Simulation summary

crystal, space group, case, theory, remark, result
Hf5CuPb3, P63/mcm, -, r2SCAN meta-GGA, -, bulk modulus 117 GPa
ScCrC2, Pmmn, (111) surface, r2SCAN meta-GGA, -, surface energy 1.96 J/m²
tetragonal Cd2Ge7O16, "P-4b2, #117", -, HSE06 hybrid DFT, -, static dielectric constant 10.1
orthorhombic AgCaPO4, "Cmcm, #63", -, r2SCAN meta-GGA, -, formation energy -2.40 eV per atom
hexagonal Hg2Ac, "P6/mmm, #191", -, r2SCAN meta-GGA, -, mean ε2 of the transitions between bands from 800 to 2500 nm 32.5; mean absorption of a small sphere in water from 700 to 1350 nm 5.5 μm² per μm³; mean absorption of a small sphere in water from 400 to 700 nm 19.9 μm² per μm³
rhombohedral GaCo4Mn2Ge, "R-3m, #166", -, r2SCAN meta-GGA, -, density 8.85 g/cm³; energy above competing phases -6 meV/atom; cohesive energy 4.25 eV/atom; states at Fermi level 0.44 per eV per atom
CaBe2Ge2-type Ni2SmAs2 (100), -, ISPIN = 1, r2SCAN meta-GGA, -, surface energy 1.05 J/m²
monoclinic ScOF, P21/c, "wavelength: 193, thickness: 2000, diameter: 50, bias: 3, gap: HSE06, bands: semilocal, electron mobility: 2, hole mobility: 1.5", a device simulation on DFT inputs, with an input set by hand, mobility of electrons in the photodiode 2.0 cm²/(V s); mobility of holes in the photodiode 1.5 cm²/(V s)
orthorhombic Cd3MgS4 (010), "Pmn21, #31", -, r2SCAN meta-GGA, -, surface energy 0.45 J/m²
orthorhombic HgAg2GeO4 (010), "Fmm2, #42", -, r2SCAN meta-GGA, -, surface energy 0.47 J/m²
Ag2CdSiTe4, I-42m, -, Boltzmann equation in r2SCAN, -, "share of the lattice thermal conductivity that is tunnelling between modes at 300 K by the Boltzmann equation in r2SCAN 9.56 %; ratio of the best direction's lattice thermal conductivity to the worst's at 300 K by the Boltzmann equation in r2SCAN 1.18; lattice thermal conductivity in its worst direction at 300 K by the Boltzmann equation in r2SCAN 0.88 W/(m K); mean width of the phonons, as a share of their frequency, at 300 K by the Boltzmann equation in r2SCAN 5.02 %; mean lattice thermal conductivity at 300 K by the Boltzmann equation in r2SCAN 0.99 W/(m K)"
orthorhombic Ag4Ba4Si2Te9, "Pbam, #55", -, "r2SCAN+rVV10 with independent particles and HSE06's gap, where absorption reaches 1 per μm", "by direct transitions alone, 0.66 eV above the indirect gap", photon energy at which absorption reaches 1 per μm 1.63 eV